Calculated properties

Q: What does r²SCAN+rVV10 give for K2LiCrSe4 (No. 70)?
A: The average Bader volume of K is 21.9 Å^3, the average Bader volume of Li is 3.6 Å^3, the average Bader volume of Cr is 11.3 Å^3 and the average Bader volume of Se is 39.7 Å^3.

Q: What does DFT-r2SCAN give for Eu2Co12P7 (No. 174)?
A: The n(Eu 5d) per atom summed over filled states is 2.4, the n(Eu 4f) per atom summed over filled states is 6.7, the DOS-weighted average of E − EF over occupied Eu 4f states is -0.37 eV, the n(Co 3d) per atom summed over filled states is 7.9, the DOS-weighted average of E − EF over occupied Co 3d states is -2.24 eV and the n(P 3p) per atom summed over filled states is 3.7.

Q: What does DFT-HSE06 give for Tl3ScPu2S6 (No. 12)?
A: The calculated direct band gap is 2.23 eV.

Q: What does DFT-r2SCAN give for ScCoPdIn (No. 216)?
A: The reflectance dip wavelength is 620 nm and the R at the reflectance dip is 47 %.